Relaxed structures from a DFT study of interstitial Li at the Ga core of the 90° Shockley partial in GaP (F-43m)

They can include metastable forms and reference structures, such as a clean host or a free molecule. Learned potentials proposed many of the starting structures, and made any amorphous part.

The defect in the dipole's cell (Ga288LiP288, charge +2, net moment 1 μB), relaxed in r2SCAN:
577
Lattice="18.8726 -18.9398 0.0166 21.1277 18.9398 -0.0294 0 0 15.4207" pbc="T T T"
P 15.072 -13.012 0.01
Ga 17.304 -12.221 0.01
P 10.559 -9.862 0.02
P 17.277 -9.855 0.009
P 23.922 -9.839 0.003
Ga 19.507 -9.07 0.007
P 19.546 -6.706 0.009
P 26.16 -6.717 0.003
Ga 28.376 -5.962 0.022
Ga 8.257 -5.9 0.015
Ga 15.107 -5.913 0.007
Ga 21.776 -5.915 0.005
P 28.44 -3.595 0.017
P 34.832 -3.647 -0.008
P 8.15 -3.535 0.004
P 15.236 -3.547 0.017
P 21.899 -3.549 0.004
Ga 3.645 -2.762 0.006
Ga 17.509 -2.758 0.009
Ga 24.131 -2.754 -0.004
P 17.826 -0.406 0.022
Ga 1.036 0.402 0.007
Ga 7.556 0.417 0.003
Ga 20.068 0.408 -0.005
P 34.08 2.714 0.003
P 20.338 2.761 0.001
P 13.821 2.897 -0.007
Ga 16.019 3.617 0.006
Ga 22.582 3.563 -0.004
Ga 36.305 3.564 -0.014
P 22.684 5.922 -0.001
P 29.432 5.862 0.033
P 16.076 5.954 0.008
Ga 18.285 6.725 0
Ga 24.925 6.701 0.003
Ga 31.677 6.682 -0.001
P 11.67 9.055 -0.01
P 18.297 9.075 0.004
P 24.955 9.067 -0.002
Ga 13.88 9.816 0.028
Ga 20.507 9.867 -0.005
Ga 27.19 9.854 0.009
P 20.462 12.227 -0.01
P 27.159 12.226 -0.009
Ga 16.049 12.945 -0.006
Ga 22.676 13.016 -0.014
P 22.561 15.377 -0.026
Ga 18.122 16.15 -0.023
P 3.285 -0.406 0.051
Ga 29.417 3.473 0.088
P 13.852 12.161 0.07
Ga 30.66 -2.894 0.225
Ga 13.437 0.614 0.274
P 31.263 -0.601 0.749
Ga 11.146 0.605 1.256
P 33.329 -0.601 1.64
P 11.759 -3.43 1.808
P 10.566 2.843 1.804
P 16.323 -16.169 1.933
Ga 18.538 -15.368 1.936
P 18.427 -13.011 1.935
P 25.045 -12.983 1.914
Ga 13.912 -12.255 1.939
Ga 20.642 -12.22 1.932
P 13.909 -9.866 1.935
P 20.613 -9.861 1.932
P 27.22 -9.858 1.917
Ga 16.155 -9.073 1.939
Ga 22.826 -9.067 1.931
Ga 29.441 -9.137 1.929
P 29.432 -6.805 1.937
P 16.198 -6.699 1.946
P 22.858 -6.711 1.931
P 9.447 -6.641 1.937
Ga 18.447 -5.916 1.938
Ga 25.075 -5.937 1.928
Ga 11.703 -5.829 1.887
P 25.169 -3.575 1.924
P 4.813 -3.54 1.942
P 18.576 -3.55 1.945
Ga 33.75 -2.923 1.933
Ga 27.382 -2.823 1.938
Ga 14.117 -2.707 1.916
Ga 20.826 -2.749 1.929
P 27.708 -0.463 1.868
P 21.147 -0.395 1.912
Ga 23.414 0.407 1.859
Ga 37.751 0.412 1.891
P 4.074 2.767 1.916
P 17.042 2.765 1.935
P 23.7 2.759 1.913
Ga 32.837 3.432 1.931
Ga 25.981 3.522 1.92
Ga 6.24 3.612 1.874
Ga 19.264 3.56 1.932
Ga 12.727 3.691 1.898
P 32.793 5.837 1.919
P 19.361 5.919 1.929
P 26.055 5.895 1.925
P 12.768 6.009 1.924
Ga 8.368 6.748 1.873
Ga 14.987 6.725 1.936
Ga 21.583 6.716 1.928
P 21.613 9.078 1.925
P 28.333 9.061 1.937
Ga 17.191 9.847 1.933
Ga 23.838 9.868 1.924
P 17.149 12.199 1.932
P 23.807 12.234 1.917
Ga 19.346 13.002 1.919
Ga 26.034 13.032 1.921
P 19.232 15.361 1.905
Ga 21.423 16.168 1.901
P 21.107 18.529 1.902
Ga 9.438 -9.041 1.952
Ga 31.628 -6.056 2.041
Ga 7.041 -2.716 1.974
P 6.72 -0.353 2.045
P 14.614 -0.387 2.016
Ga 4.415 0.414 1.957
Ga 16.827 0.408 1.975
Ga 28.311 6.669 1.965
P 14.987 9.064 1.951
P 30.491 2.654 2.067
P 31.587 -3.718 2.173
Ga 29.86 0.364 2.377
P 11.214 -0.342 3.519
Ga 26.603 0.384 3.747
Ga 34.297 0.387 3.713
Ga 26.116 -9.109 3.849
P 12.813 -6.636 3.84
Ga 24.121 -2.767 3.848
Ga 10.712 -2.663 3.783
P 24.395 -0.409 3.822
P 36.594 -0.414 3.757
Ga 1.071 0.407 3.836
P 34.05 2.737 3.836
P 13.737 2.778 3.818
P 7.312 2.9 3.832
Ga 22.595 3.558 3.845
Ga 36.298 3.553 3.823
Ga 9.51 3.671 3.753
P 22.696 5.924 3.849
P 9.473 6.001 3.794
P 24.974 9.085 3.848
P 20.457 12.216 3.847
P 27.212 12.28 3.844
Ga 22.669 13.008 3.842
P 22.551 15.369 3.831
Ga 18.122 16.17 3.824
P 19.651 -16.173 3.86
Ga 21.851 -15.369 3.86
P 15.067 -13.023 3.862
P 21.745 -13.016 3.859
Ga 17.301 -12.229 3.86
Ga 23.946 -12.225 3.852
P 10.558 -9.87 3.873
P 17.278 -9.864 3.861
P 23.91 -9.875 3.856
Ga 19.508 -9.076 3.859
Ga 12.791 -9.033 3.856
P 26.118 -6.771 3.856
P 19.549 -6.713 3.86
Ga 28.338 -6.089 3.863
Ga 15.081 -5.88 3.869
Ga 21.774 -5.917 3.856
Ga 8.328 -5.803 3.871
P 28.33 -3.769 3.852
P 21.896 -3.556 3.854
P 34.84 -3.621 3.877
P 15.178 -3.506 3.879
P 8.341 -3.385 3.866
Ga 3.631 -2.772 3.861
Ga 17.475 -2.741 3.868
P 3.308 -0.41 3.853
P 17.827 -0.392 3.921
Ga 13.48 0.416 3.907
Ga 20.088 0.406 3.869
P 27.076 2.713 3.872
P 20.351 2.761 3.854
Ga 15.958 3.554 3.856
P 16.046 5.91 3.862
P 29.427 5.856 3.919
Ga 18.262 6.697 3.856
Ga 24.938 6.71 3.85
Ga 31.678 6.671 3.855
Ga 11.678 6.755 3.851
P 11.667 9.084 3.858
P 18.286 9.054 3.856
Ga 13.888 9.807 3.886
Ga 20.497 9.855 3.853
Ga 27.214 9.889 3.858
P 13.869 12.141 3.927
Ga 16.049 12.962 3.865
Ga 7.627 0.599 4.016
Ga 29.402 3.466 3.986
Ga 30.445 -2.923 4.103
P 29.878 -0.615 4.647
Ga 10.071 0.615 5.307
P 27.803 -0.607 5.514
P 33.42 -0.466 5.689
Ga 37.726 0.403 5.695
P 10.525 2.87 5.697
Ga 8.375 6.741 5.739
P 21.118 18.539 5.724
P 16.302 -16.176 5.782
Ga 18.526 -15.378 5.785
P 18.419 -13.018 5.789
P 25.046 -12.978 5.789
Ga 13.946 -12.216 5.79
Ga 20.636 -12.228 5.788
P 20.606 -9.868 5.788
P 27.223 -9.859 5.776
P 13.925 -9.841 5.78
Ga 16.167 -9.062 5.786
Ga 22.819 -9.076 5.781
Ga 29.437 -9.114 5.804
Ga 9.438 -9.042 5.801
P 29.431 -6.78 5.812
P 16.208 -6.696 5.783
P 22.846 -6.722 5.785
P 9.447 -6.644 5.798
Ga 25.063 -5.962 5.784
Ga 18.453 -5.915 5.786
Ga 11.701 -5.829 5.783
P 4.803 -3.557 5.782
P 18.582 -3.554 5.783
P 25.135 -3.609 5.783
P 11.752 -3.428 5.778
Ga 27.345 -2.915 5.763
Ga 20.831 -2.753 5.782
Ga 33.732 -2.831 5.789
Ga 7.028 -2.735 5.779
Ga 14.078 -2.681 5.824
P 6.547 -0.394 5.841
P 21.156 -0.401 5.788
Ga 4.32 0.417 5.787
Ga 16.679 0.411 5.833
Ga 23.388 0.417 5.768
P 4.075 2.775 5.771
P 17.024 2.76 5.786
P 23.683 2.768 5.78
Ga 25.949 3.549 5.775
Ga 32.92 3.541 5.803
Ga 6.248 3.62 5.792
Ga 12.751 3.601 5.761
Ga 19.256 3.55 5.778
P 12.755 5.946 5.769
P 19.359 5.913 5.782
P 26.045 5.915 5.785
P 32.842 5.908 5.781
Ga 14.971 6.704 5.793
Ga 21.583 6.707 5.777
Ga 28.297 6.694 5.82
P 14.981 9.048 5.811
P 21.612 9.071 5.778
P 28.329 9.077 5.793
Ga 17.189 9.832 5.784
Ga 23.839 9.858 5.776
P 17.155 12.183 5.782
P 23.804 12.225 5.768
Ga 19.346 13.007 5.772
Ga 26.03 13.018 5.768
P 19.233 15.37 5.756
Ga 21.426 16.175 5.756
Ga 31.637 -6.043 5.866
P 14.367 -0.325 5.941
P 30.686 2.702 5.926
P 31.605 -3.703 5.95
Ga 31.284 0.407 6.231
P 9.775 -0.391 7.436
Ga 10.405 -2.699 7.623
P 24.548 -0.408 7.633
Ga 26.854 0.388 7.583
Ga 34.534 0.373 7.569
P 19.643 -16.175 7.712
Ga 21.843 -15.372 7.715
P 15.072 -13.012 7.72
P 21.749 -13.012 7.713
Ga 17.304 -12.221 7.719
Ga 23.942 -12.185 7.706
P 10.558 -9.861 7.731
P 17.277 -9.855 7.717
P 23.922 -9.838 7.708
Ga 12.8 -9.054 7.711
Ga 19.507 -9.07 7.716
Ga 26.137 -9.069 7.702
P 12.839 -6.672 7.691
P 19.546 -6.706 7.717
P 26.16 -6.716 7.712
Ga 28.376 -5.961 7.732
Ga 8.262 -5.894 7.726
Ga 15.1 -5.904 7.711
Ga 21.775 -5.915 7.714
P 28.44 -3.595 7.728
P 34.833 -3.646 7.702
P 8.177 -3.528 7.725
P 15.226 -3.541 7.705
P 21.899 -3.55 7.712
Ga 3.656 -2.76 7.719
Ga 17.5 -2.755 7.712
Ga 24.13 -2.754 7.705
P 3.325 -0.399 7.744
P 17.83 -0.405 7.71
P 36.74 -0.422 7.653
Ga 1.06 0.403 7.704
Ga 20.067 0.407 7.695
P 27.113 2.733 7.677
P 34.08 2.714 7.712
P 7.334 2.791 7.7
P 20.339 2.761 7.708
P 13.822 2.893 7.713
Ga 16.017 3.617 7.715
Ga 22.582 3.564 7.705
Ga 36.305 3.565 7.696
Ga 9.488 3.655 7.651
P 22.685 5.923 7.709
P 29.432 5.863 7.744
P 9.464 5.986 7.666
P 16.078 5.955 7.72
Ga 11.678 6.725 7.696
Ga 18.286 6.726 7.711
Ga 24.926 6.702 7.713
Ga 31.677 6.684 7.71
P 11.671 9.057 7.703
P 18.299 9.077 7.714
P 24.956 9.069 7.709
Ga 13.88 9.818 7.739
Ga 20.509 9.869 7.705
Ga 27.191 9.857 7.72
P 20.466 12.23 7.7
P 27.163 12.229 7.704
Ga 16.05 12.946 7.704
Ga 22.68 13.019 7.697
P 22.568 15.382 7.684
Ga 18.123 16.15 7.687
Ga 7.585 0.424 7.774
Ga 29.417 3.473 7.799
P 13.852 12.162 7.78
Ga 30.66 -2.894 7.935
Ga 13.41 0.596 7.946
P 31.263 -0.6 8.46
Ga 11.187 0.616 9.004
P 33.33 -0.6 9.35
P 11.775 -3.431 9.506
P 10.556 2.842 9.548
P 16.324 -16.169 9.64
Ga 18.54 -15.368 9.643
P 18.428 -13.011 9.643
P 25.038 -12.97 9.621
Ga 13.913 -12.254 9.649
Ga 20.644 -12.221 9.641
P 13.909 -9.865 9.644
P 20.613 -9.862 9.64
P 27.218 -9.851 9.627
Ga 16.156 -9.073 9.647
Ga 22.826 -9.068 9.639
Ga 29.44 -9.135 9.642
P 29.432 -6.803 9.648
P 16.198 -6.698 9.649
P 22.858 -6.711 9.64
P 9.45 -6.637 9.649
Ga 18.446 -5.916 9.646
Ga 25.074 -5.936 9.638
Ga 11.707 -5.826 9.588
P 25.168 -3.575 9.633
P 18.576 -3.549 9.647
Ga 33.751 -2.922 9.643
Ga 27.382 -2.823 9.648
Ga 14.128 -2.705 9.612
Ga 20.826 -2.748 9.636
P 27.707 -0.463 9.579
P 21.147 -0.395 9.616
Ga 23.414 0.407 9.568
Ga 37.757 0.413 9.593
P 4.064 2.767 9.626
P 17.049 2.765 9.641
P 23.701 2.759 9.622
Ga 32.838 3.433 9.641
Ga 25.981 3.522 9.629
Ga 6.222 3.63 9.598
Ga 19.267 3.562 9.639
Ga 12.721 3.687 9.612
P 32.794 5.837 9.629
P 19.364 5.92 9.639
P 26.056 5.896 9.635
P 12.768 6.007 9.64
Ga 14.986 6.726 9.646
Ga 21.585 6.718 9.637
Ga 8.362 6.756 9.587
P 21.615 9.08 9.635
P 28.335 9.063 9.648
Ga 17.192 9.848 9.643
Ga 23.84 9.87 9.635
P 17.15 12.2 9.642
P 23.809 12.237 9.628
Ga 19.347 13.003 9.629
Ga 26.036 13.037 9.632
P 19.234 15.362 9.614
Ga 21.425 16.169 9.609
P 21.116 18.532 9.597
Ga 9.439 -9.037 9.662
P 4.819 -3.535 9.656
Ga 7.046 -2.697 9.683
P 14.647 -0.391 9.685
Ga 4.424 0.413 9.678
Ga 16.847 0.405 9.663
Ga 28.311 6.67 9.675
P 14.988 9.064 9.662
Ga 31.628 -6.054 9.751
P 6.707 -0.339 9.789
P 30.491 2.654 9.777
P 31.587 -3.717 9.884
Ga 29.86 0.365 10.088
P 11.312 -0.344 11.256
Ga 34.3 0.387 11.422
P 12.816 -6.633 11.547
Ga 10.728 -2.663 11.469
P 24.392 -0.409 11.533
P 36.6 -0.413 11.463
Ga 1.06 0.406 11.542
Ga 26.601 0.384 11.458
P 34.052 2.737 11.546
P 13.752 2.778 11.527
P 7.27 2.909 11.54
Ga 36.3 3.553 11.533
Ga 9.468 3.682 11.481
P 9.466 6.011 11.506
P 22.547 15.368 11.54
Ga 18.123 16.17 11.533
P 19.644 -16.174 11.571
Ga 21.843 -15.37 11.573
P 15.069 -13.023 11.571
P 21.742 -13.017 11.569
Ga 17.302 -12.229 11.57
Ga 23.942 -12.22 11.564
P 10.559 -9.869 11.583
P 17.279 -9.864 11.57
P 23.907 -9.871 11.566
Ga 19.509 -9.076 11.569
Ga 26.114 -9.106 11.559
Ga 12.793 -9.034 11.566
P 26.117 -6.769 11.566
P 19.549 -6.712 11.569
Ga 28.337 -6.088 11.574
Ga 15.088 -5.888 11.577
Ga 21.775 -5.917 11.566
Ga 8.331 -5.786 11.579
P 28.33 -3.768 11.563
P 21.894 -3.556 11.563
P 34.84 -3.62 11.586
P 15.196 -3.514 11.573
P 8.346 -3.365 11.581
Ga 3.623 -2.768 11.569
Ga 24.12 -2.767 11.558
Ga 17.49 -2.743 11.576
P 3.287 -0.408 11.559
P 17.838 -0.393 11.621
Ga 13.563 0.413 11.579
Ga 20.099 0.408 11.576
P 27.076 2.714 11.582
P 20.355 2.763 11.562
Ga 15.965 3.558 11.559
Ga 22.598 3.56 11.554
P 16.05 5.913 11.572
P 22.699 5.925 11.559
P 29.427 5.856 11.629
Ga 18.264 6.699 11.565
Ga 24.94 6.712 11.56
Ga 31.679 6.671 11.565
Ga 11.674 6.753 11.563
P 11.666 9.084 11.569
P 18.287 9.055 11.566
P 24.977 9.087 11.559
Ga 13.888 9.807 11.597
Ga 20.497 9.855 11.563
Ga 27.217 9.894 11.567
P 13.869 12.142 11.637
P 20.455 12.216 11.557
P 27.217 12.286 11.555
Ga 16.05 12.962 11.576
Ga 22.667 13.008 11.552
Ga 29.402 3.467 11.696
Ga 30.445 -2.922 11.814
Ga 7.645 0.601 11.774
P 29.878 -0.614 12.357
Ga 9.847 0.641 12.809
P 27.803 -0.606 13.224
P 33.423 -0.466 13.398
Ga 37.723 0.402 13.406
P 10.516 2.836 13.388
Ga 8.367 6.745 13.448
P 21.112 18.539 13.436
P 16.3 -16.177 13.493
Ga 18.524 -15.378 13.497
P 18.418 -13.018 13.501
P 25.036 -12.971 13.504
Ga 13.947 -12.217 13.5
Ga 20.636 -12.228 13.499
P 20.605 -9.868 13.499
P 27.22 -9.855 13.487
P 13.926 -9.841 13.491
Ga 16.169 -9.065 13.497
Ga 22.819 -9.077 13.494
Ga 29.435 -9.114 13.514
Ga 9.44 -9.042 13.51
P 29.431 -6.779 13.522
P 16.21 -6.697 13.495
P 22.846 -6.722 13.497
P 9.446 -6.639 13.507
Ga 25.062 -5.961 13.495
Ga 11.708 -5.853 13.499
Ga 18.456 -5.916 13.497
P 4.792 -3.562 13.489
P 18.585 -3.554 13.496
P 25.134 -3.609 13.494
P 11.76 -3.429 13.496
Ga 27.344 -2.914 13.473
Ga 20.834 -2.752 13.494
Ga 33.733 -2.831 13.499
Ga 7.002 -2.707 13.481
Ga 14.143 -2.719 13.531
P 6.455 -0.389 13.542
P 21.153 -0.4 13.503
Ga 4.266 0.405 13.517
Ga 16.743 0.427 13.546
Ga 23.387 0.418 13.48
P 4.057 2.771 13.487
P 17.032 2.772 13.495
P 23.683 2.768 13.491
Ga 25.949 3.55 13.485
Ga 32.922 3.54 13.513
Ga 6.226 3.628 13.489
Ga 12.726 3.584 13.458
Ga 19.266 3.555 13.488
P 12.753 5.934 13.476
P 19.361 5.915 13.492
P 26.045 5.915 13.495
P 32.843 5.908 13.491
Ga 14.966 6.699 13.501
Ga 21.585 6.708 13.487
Ga 28.298 6.694 13.53
P 14.98 9.044 13.52
P 21.612 9.07 13.488
P 28.33 9.078 13.503
Ga 17.187 9.83 13.494
Ga 23.838 9.857 13.486
P 17.154 12.181 13.492
P 23.8 12.222 13.478
Ga 19.345 13.005 13.482
Ga 26.024 13.017 13.476
P 19.23 15.369 13.466
Ga 21.422 16.174 13.466
Ga 31.637 -6.043 13.577
P 30.687 2.702 13.636
P 31.605 -3.703 13.66
Li 11.933 -0.802 13.745
P 14.424 -0.333 13.656
Ga 31.286 0.407 13.94
P 9.768 -0.387 15.065
P 24.548 -0.407 15.345
Ga 26.854 0.388 15.294
Ga 34.535 0.372 15.28
Ga 9.488 3.65 15.325
P 19.639 -16.175 15.428
Ga 21.839 -15.371 15.426
P 21.747 -13.012 15.427
Ga 23.941 -12.187 15.421
Ga 12.801 -9.058 15.424
Ga 26.137 -9.069 15.415
P 12.843 -6.672 15.411
Ga 10.364 -2.715 15.368
P 36.74 -0.422 15.367
P 27.113 2.733 15.387
P 7.333 2.788 15.388
P 9.462 5.981 15.369
Ga 11.675 6.721 15.398
